Calculated properties

monoclinic CrWSi₄N₈ (space group #6) by HSE06 => computed direct gap E_g^dir 2.22 eV
monoclinic ordered CsRb₀.₅Li₀.₅S (space group #11) by HSE06 => computed direct gap E_g^dir 3.12 eV